DFT results

r2SCAN run on Y6N3SeS2 (space group #12) finished: Y 4d orbital occupancy per atom = 1.7, DOS-weighted average of E − E_F over occupied Y 4d states = -3.54 eV, N 2p orbital occupancy per atom = 4.2, DOS-weighted average of E − E_F over occupied N 2p states = -3.85 eV, Se 4p orbital occupancy per atom = 4.6, DOS-weighted average of E − E_F over occupied Se 4p states = -4.67 eV
r2SCAN run on TmMg2 Laves phase finished: Tm 5d orbital occupancy per atom = 2.4, DOS-weighted average of E − E_F over occupied Tm 5d states = -1.24 eV
r²SCAN+rVV10 run on La3ZnO (space group Cmcm) finished: O 2p orbital occupancy per atom = 4.7, DOS-weighted average of E − E_F over occupied O 2p states = -4.98 eV
r2SCAN run on Pr2Mn2O3Se2 (space group #139) finished: Pr 5d orbital occupancy per atom = 1.3, centre of gravity of the occupied Pr 5d states with respect to the top of the valence band = -4.04 eV, Mn 3d orbital occupancy per atom = 5.3, centre of gravity of the occupied Mn 3d states with respect to the top of the valence band = -3.21 eV, O 2p orbital occupancy per atom = 4.9, centre of gravity of the occupied O 2p states with respect to the top of the valence band = -4.01 eV
r²SCAN+rVV10 run on RbLaSe4 (space group #125) finished: Rb 4p orbital occupancy per atom = 6.0, centre of gravity of the occupied Rb 4p states with respect to the top of the valence band = -11.06 eV, La 5d orbital occupancy per atom = 1.8, La 4f orbital occupancy per atom = 0.2, centre of gravity of the occupied La 4f states with respect to the top of the valence band = -1.65 eV, Se 4p orbital occupancy per atom = 4.5
r²SCAN+rVV10 run on BaPdAgSb2 (space group #129) finished: Ba 5p orbital occupancy per atom = 6.0, DOS-weighted average of E − E_F over occupied Ba 5p states = -13.67 eV, Pd 4d orbital occupancy per atom = 9.4, DOS-weighted average of E − E_F over occupied Pd 4d states = -3.04 eV, Ag 4d orbital occupancy per atom = 9.8, DOS-weighted average of E − E_F over occupied Ag 4d states = -5.32 eV
r2SCAN run on ZrP2 (space group Pnma) finished: Zr 4d orbital occupancy per atom = 3.1, DOS-weighted average of E − E_F over occupied Zr 4d states = -3.71 eV, P 3p orbital occupancy per atom = 3.5, DOS-weighted average of E − E_F over occupied P 3p states = -4.03 eV
r2SCAN run on Th3N4 (space group R-3m) finished: Th 6d orbital occupancy per atom = 1.8, centre of gravity of the occupied Th 6d states with respect to the top of the valence band = -2.68 eV, Th 5f orbital occupancy per atom = 0.6, centre of gravity of the occupied Th 5f states with respect to the top of the valence band = -1.69 eV, N 2p orbital occupancy per atom = 3.9, centre of gravity of the occupied N 2p states with respect to the top of the valence band = -1.99 eV
r2SCAN run on Hf2NiRuSb2 (space group I-42d) finished: Hf 5d orbital occupancy per atom = 3.0, centre of gravity of the occupied Hf 5d states with respect to the top of the valence band = -2.42 eV, Ni 3d orbital occupancy per atom = 8.9, centre of gravity of the occupied Ni 3d states with respect to the top of the valence band = -2.43 eV, Ru 4d orbital occupancy per atom = 7.6, centre of gravity of the occupied Ru 4d states with respect to the top of the valence band = -2.20 eV
r2SCAN run on CuAgZn6 (space group P-6m2) finished: Cu 3d orbital occupancy per atom = 9.8, DOS-weighted average of E − E_F over occupied Cu 3d states = -3.36 eV, Ag 4d orbital occupancy per atom = 9.8, DOS-weighted average of E − E_F over occupied Ag 4d states = -5.82 eV, Zn 3d orbital occupancy per atom = 10, DOS-weighted average of E − E_F over occupied Zn 3d states = -7.91 eV
r2SCAN run on Li2Cr2O7·2H2O (space group #9) finished: Cr 3d orbital occupancy per atom = 3.9, centre of gravity of the occupied Cr 3d states with respect to the top of the valence band = -3.38 eV, O 2p orbital occupancy per atom = 4.8, centre of gravity of the occupied O 2p states with respect to the top of the valence band = -2.05 eV, H 1s orbital occupancy per atom = 0.3, centre of gravity of the occupied H 1s states with respect to the top of the valence band = -6.09 eV
r²SCAN+U run on LaCe2O4I (space group #123) finished: Ce 4f orbital occupancy per atom = 1.2, centre of gravity of the occupied Ce 4f states with respect to the top of the valence band = -0.57 eV, O 2p orbital occupancy per atom = 4.7, centre of gravity of the occupied O 2p states with respect to the top of the valence band = -3.94 eV, I 5p orbital occupancy per atom = 5.4, centre of gravity of the occupied I 5p states with respect to the top of the valence band = -4.53 eV
r2SCAN run on Na4LiIO6 (space group #12) finished: I 5p orbital occupancy per atom = 1.5, centre of gravity of the occupied I 5p states with respect to the top of the valence band = -5.60 eV, O 2p orbital occupancy per atom = 5.1, centre of gravity of the occupied O 2p states with respect to the top of the valence band = -1.88 eV
r2SCAN run on YCr4Al8 (space group #139) finished: Y 4d orbital occupancy per atom = 2.2, DOS-weighted average of E − E_F over occupied Y 4d states = -2.42 eV, Cr 3d orbital occupancy per atom = 5.1, DOS-weighted average of E − E_F over occupied Cr 3d states = -2.45 eV, Al 3p orbital occupancy per atom = 2.2, DOS-weighted average of E − E_F over occupied Al 3p states = -3.65 eV
r2SCAN run on Y2Cr4Si3C3 (space group #15) finished: Y 4d orbital occupancy per atom = 2.2, Cr 3d orbital occupancy per atom = 5.0, DOS-weighted average of E − E_F over occupied Cr 3d states = -2.50 eV, Si 3p orbital occupancy per atom = 2.9, C 2p orbital occupancy per atom = 3.2, DOS-weighted average of E − E_F over occupied C 2p states = -3.89 eV
r²SCAN+U+rVV10 run on Rb2WI2Br4 (space group #139) finished: Rb 4p orbital occupancy per atom = 6.0, centre of gravity of the occupied Rb 4p states with respect to the top of the valence band = -9.82 eV, W 5d orbital occupancy per atom = 4.4, centre of gravity of the occupied W 5d states with respect to the top of the valence band = -3.02 eV, I 5p orbital occupancy per atom = 5.4, centre of gravity of the occupied I 5p states with respect to the top of the valence band = -1.16 eV